DFT results

When Sc2Hf2BiSb (I4mm, #107) is calculated with HSE06 (remark: without LO-TO splitting), the highest zone-center phonon frequency is 212 cm-1. When Mg3RhAl3Si2 (P-62m, #189) is calculated with PBEsol (remark: without LO-TO splitting), the highest zone-center phonon frequency is 332 cm-1.